Calculated properties

unsupported 8-cation-layer slab model of the (110) surface of cubic fluorite CeO₂ (Fm-3m), HCl adsorbed on both faces, 2 per 42 Å² on each; r2SCAN+rVV10 (remark: not checked against measurements; sensitive to the arrangement of H); mean nearest-neighbor cation–anion distance in cation layer 7 from the face with higher E_vac: 2.350 angstrom; mean nearest-neighbor cation–anion distance in cation layer 8 from the face with higher E_vac: 2.351 angstrom